DFT results

Compound; Space group; Theory; Remark; E_form [eV per atom]
Ti6InSn; No. 25; vdW-DF-C09; doubtful: it includes the strain energy of another functional's geometry; -0.2
ZrFe2In; No. 123; DFT-PBEsol; -; -0.1
CeNiSi; No. 194; DFT-r2SCAN; -; -0.7
HfMoCN; No. 160; DFT-r2SCAN; -; -0.9